Simulation summary

cubic SiC (silicon carbide) (No. 216), Si vacancy at the Si-core Lomer dislocation, Burgers vector 1/2⟨110⟩, line along ⟨110⟩, glide plane (001), core structure: 5/7 ring, one defect per 12.3 Å of line
functional: r2SCAN meta-GGA
remark: the crystal between the cell's cores is strongly sheared; a neighbour fills the vacancy at the core or in the bulk
distance of the lowest-energy site from the dislocation core centre, charge state +1: 3.5 Å